First-principles data

AgGaZr in P63/mmc by HISS+SOC => calculated electronic band gap 0.0 eV
AgHgCdSiS4 in I-4 by GAM => calculated electronic band gap 0.0 eV
Ga2In6N in Fm-3m, at the lattice parameters of Sc6Ga2N by revTPSS => calculated electronic band gap 0.0 eV
O8Pb2Sn3 in C2/m by RS-DDH => calculated electronic band gap 3.9 eV